[hybrid DFT (HSE06)] Ni2V2O7 in C2/m: ion-clamped dielectric constant = 4.91, refr. index = 2.22, birefringence = 0.116, sub-bandgap reflectance = 0.143, electronic dipole polarizability = 17.5 Å³ per formula unit